crystal; space group; case; method; result
double perovskite Ba2UZnO6; -; (001) plane strained biaxially by +4.5%, remaining dimensions unchanged; DFT-r2SCAN; "mean nearest-neighbour distance 2.269 angstrom; minimum first-shell distance around Zn 2.060 angstrom; longest Zn bond length in the first coordination shell 2.301 angstrom"
PbAs; C2/m; uniaxial strain ∥ [001]: -4.5%, transverse dimensions constant; r²SCAN+rVV10; "mean nearest-neighbour distance 2.594 angstrom; minimum first-shell distance around As 2.407 angstrom; longest As bond length in the first coordination shell 2.412 angstrom"
Sn2Pb2SeTe3; P3m1; with the lattice vectors of Sn2Hg2SeTe3; rev-vdW-DF2; "mean nearest-neighbour distance 2.952 angstrom; average of the 3 shortest interatomic distances from the Pb site 2.935 angstrom"
Ta5Nb3; P4/mmm; +1.5% biaxial strain in the (001) plane, other dimensions held; DFT-r2SCAN; "mean nearest-neighbour distance 2.886 angstrom; minimum first-shell distance around Nb 2.885 angstrom; longest Nb bond length in the first coordination shell 2.893 angstrom"
Pb2SeTe; -; freestanding sheet; DFT-PBEsol; "mean nearest-neighbour distance 2.895 angstrom; out-of-plane distance between the outermost atoms 3.117 angstrom; unit-cell edge length a 4.450 angstrom; lattice constant b 4.469 angstrom; average distance from the Pb site to its first coordination shell 2.973 angstrom"
TaCoAl5; P4/mmm; with the lattice vectors of HfCoAl5; DFT-r2SCAN; "mean nearest-neighbour distance 2.547 angstrom; average of the 12 shortest interatomic distances from the Ta site 2.861 angstrom"
TaNb2MoS8; P-6m2; +4.5% uniaxial strain along [1-100], other dimensions held; r²SCAN+D3(BJ); "mean nearest-neighbour distance 2.462 angstrom; minimum first-shell distance around Mo 2.437 angstrom; longest Mo bond length in the first coordination shell 2.477 angstrom"
CaN6; Fddd; (100) plane strained biaxially by -3.6%, remaining dimensions unchanged; DFT-HSE06; "mean nearest-neighbour distance 1.352 angstrom; minimum first-shell distance around Ca 2.463 angstrom; longest Ca bond length in the first coordination shell 2.574 angstrom"
Nb4B2GeSe; P-6m2; with the lattice vectors of Nb4B2SnSe; DFT-r2SCAN; "mean nearest-neighbour distance 2.419 angstrom; average of the 12 shortest interatomic distances from the Ge site 3.099 angstrom"
zinc metagermanate (ZnGeO3); R-3c; with the lattice vectors of ZnSnO3; DFT-HSE06; "mean nearest-neighbour distance 2.026 angstrom; average of the 6 shortest interatomic distances from the Ge site 2.030 angstrom"
manganese(II) telluride (MnTe); I4/m; with the lattice vectors of NiTe; DFT-r2SCAN; "mean nearest-neighbour distance 2.639 angstrom; average of the 7 shortest interatomic distances from the Mn site 2.652 angstrom"
CaAu4In2; I4/mmm; (100) plane strained biaxially by -3%, remaining dimensions unchanged; DFT-r2SCAN; "mean nearest-neighbour distance 2.794 angstrom; minimum first-shell distance around Au 2.754 angstrom; longest Au bond length in the first coordination shell 2.985 angstrom"
Ge2SnTe4; C2/m; -2.4% biaxial strain in the (001) plane, other dimensions held; DFT-r2SCAN; "mean nearest-neighbour distance 2.875 angstrom; minimum first-shell distance around Te 2.799 angstrom; longest Te bond length in the first coordination shell 3.059 angstrom"
Fe7Al; Fm-3m; with the lattice vectors of Ni7Al; DFT-r2SCAN; "mean nearest-neighbour distance 2.477 angstrom; average of the 12 shortest interatomic distances from the Fe site 2.477 angstrom"
Ti4Mn2Rh4Au2Al3Ga; Fmm2; uniaxial strain ∥ [010]: +3%, transverse dimensions constant; DFT-r2SCAN; "mean nearest-neighbour distance 2.600 angstrom; minimum first-shell distance around Al 2.593 angstrom; longest Al bond length in the first coordination shell 3.342 angstrom"
Zr2TiPtS8; P2/m; uniaxial strain ∥ [010]: +3.6%, transverse dimensions constant; HSE06+D3; "mean nearest-neighbour distance 2.474 angstrom; minimum first-shell distance around Ti 2.456 angstrom; longest Ti bond length in the first coordination shell 2.478 angstrom"
InSiTe3; P-31m; applied [11-20]–[1-100] shear of +4.5%; r²SCAN+D3(BJ); "mean nearest-neighbour distance 2.559 angstrom; minimum first-shell distance around Si 2.308 angstrom; longest Si bond length in the first coordination shell 2.520 angstrom"
2H-tantalum(IV) sulfide; -; uniaxial strain ∥ [1-100]: +2.4%, transverse dimensions constant; r²SCAN+D3(BJ); "mean nearest-neighbour distance 2.471 angstrom; minimum first-shell distance around S 2.471 angstrom; longest S bond length in the first coordination shell 2.489 angstrom"
WPt4Ag3; I4/mmm; with the lattice vectors of WPt4Cu3; DFT-r2SCAN; "mean nearest-neighbour distance 2.652 angstrom; average of the 12 shortest interatomic distances from the Ag site 2.720 angstrom"
K6Na6BiAs3; Cm; with the lattice vectors of K6Na6BiSb3; DFT-r2SCAN; "mean nearest-neighbour distance 3.285 angstrom; average of the 11 shortest interatomic distances from the As site 3.514 angstrom"
PbMgF4; Cmcm; with the lattice vectors of BaMgF4; DFT-r2SCAN; "mean nearest-neighbour distance 2.066 angstrom; average of the 8 shortest interatomic distances from the Pb site 2.664 angstrom"
SrCu2O2; I41/amd; +2% biaxial strain in the (001) plane, other dimensions held; DFT-r2SCAN; "mean nearest-neighbour distance 1.973 angstrom; minimum first-shell distance around Sr 2.477 angstrom; longest Sr bond length in the first coordination shell 2.783 angstrom"
Pt2Al; Pnma; (010) plane strained biaxially by +2.4%, remaining dimensions unchanged; DFT-r2SCAN; "mean nearest-neighbour distance 2.579 angstrom; minimum first-shell distance around Al 2.574 angstrom; longest Al bond length in the first coordination shell 2.979 angstrom"
Mg3CdO4; R-3m; on the lattice of Mg3ZnO4; DFT-r2SCAN; "mean nearest-neighbour distance 2.079 angstrom; average of the 6 shortest interatomic distances from the Cd site 2.269 angstrom"
Au6Pd2Sn3Sb; Pmm2; with the lattice vectors of Ni6Pd2Sn3Sb; DFT-PBEsol; "mean nearest-neighbour distance 2.540 angstrom; average of the 10 shortest interatomic distances from the Au site 2.554 angstrom"
AgTlCoCl4; I-4; moments aligned ↑↑↓; DFT-PBEsol; mean nearest-neighbour distance 2.395 angstrom
C10H6Se2; P-1; on the lattice of C10H6S2; HSE06+D3; "mean nearest-neighbour distance 1.237 angstrom; average of the 2 shortest interatomic distances from the Se site 1.871 angstrom"
NbV2W9; Immm; applied [010]–[001] shear of +1.8%; DFT-r2SCAN; "mean nearest-neighbour distance 2.684 angstrom; minimum first-shell distance around W 2.663 angstrom; longest W bond length in the first coordination shell 3.208 angstrom"
Ti5Pb4; I4/mmm; with the lattice vectors of Ti5In4; DFT-PBEsol; "mean nearest-neighbour distance 2.775 angstrom; average of the 14 shortest interatomic distances from the Pb site 3.106 angstrom"
NaLiAuF6; P-31c; with the lattice vectors of NaLiCuF6; DFT-r2SCAN; "mean nearest-neighbour distance 1.970 angstrom; average of the 6 shortest interatomic distances from the Au site 2.002 angstrom"
HoGa2; Fd-3m; on the lattice of HoAl2; DFT-PBEsol; "mean nearest-neighbour distance 2.903 angstrom; average of the 6 shortest interatomic distances from the Ga site 2.746 angstrom"
Cd2Al2Se3Te2; P-3m1; on the lattice of Mg2Al2Se3Te2; HSE06+D3; "mean nearest-neighbour distance 2.524 angstrom; average of the 6 shortest interatomic distances from the Cd site 2.788 angstrom"